First-principles data

[PET-OMat-S (machine-learned potential)] tetragonal Ta5Cr3 [P4/mmm]: atomic volume = 16 Å³/atom
[GGA-PBEsol] trigonal Pb4TaNbO9 [P3c1]: theoretical E_gap = 1.9 eV
[DFT-LDA] tetragonal HfNi6Sb [P4/mmm]: mean density of states in a window of roughly ±0.2 eV centred on EF = 0.478 states/eV per atom
[SevenNet-0 (machine-learned potential)] IrCo8 [I4/mmm]: C44 = 89.45 GPa, Poisson's ratio from the Hill-averaged bulk and shear moduli = 0.365, polycrystalline longitudinal sound velocity = 5.090 km s⁻¹, transverse sound velocity vt of the polycrystalline aggregate = 2.348 km s⁻¹, elastic-constant Debye temperature TD = 351.4 K
[r2SCAN meta-GGA] In8O8Te3S [P4/mmm]: theoretical E_gap = 0.0 eV
[HSE06 hybrid DFT] rhombohedral NaScTe2 [R-3m], constrained to the NaLuTe2 lattice: theoretical smallest valence-to-conduction band gap at the same k-point = 2.257 eV
[GGA-PBEsol] trigonal Mg4SnSiO8 [P3m1], under uniaxial strain of +1% in the [1-100] direction: directionally averaged hole effective mass (harmonic mean) = 3.394 m_0, strain energy Es = 0.211 meV per atom, uniaxial tensile stress (negative in compression) = 0.637 GPa
[GGA-PBEsol] monoclinic Rb2SrSn2S4 [C2/m], -1% (001) biaxial strain: me* = 0.38 m_0
[GGA-PBEsol] trigonal HgSiSe [P3m1], pressure: 1 GPa: mean density of states in a window of roughly ±0.2 eV centred on EF = 0.299 states/eV per atom, average Fermi velocity = 8.350 10⁵ m/s
[DFT-LDA] Li3NbS3Se [R3m]: me* = 1.56 m_0
[GGA-PBEsol] tetragonal RuCu4Ag4 [I4/mmm]: C13 = 129.0 GPa, C33 = 182.7 GPa, C44 = 68.36 GPa, maximum local spin moment = 0.631 μ_B, Poisson's ratio from the Hill-averaged bulk and shear moduli = 0.368, polycrystalline longitudinal sound velocity = 4.498 km s⁻¹
[r2SCAN meta-GGA] Y4GeSe3 [P2/c], on the lattice of Sc4GeSe3: mean density of states in a window of roughly ±0.4 eV centred on EF = 0.282 states/eV per atom
[HSE06 hybrid DFT] monoclinic Ge3Si4C3 [Cm]: theoretical E_gap = 0.0 eV
[HSE06+D3] alpha-HgS, +1.5% biaxial strain in (11-20), no Poisson relaxation: mean NN distance = 2.362 Å, shortest Hg nearest-neighbour distance = 2.362 Å, longest Hg bond length in the first coordination shell = 2.363 Å
[r2SCAN meta-GGA] hexagonal MoVS2Se2 [P-6m2] (remark: doubtful: it includes the strain energy of another functional's geometry): ΔHf = -0.9 eV per atom
[HSE06 hybrid DFT] monoclinic Zr4PSe5 [C2/m]: ΔHf = -1.6 eV per atom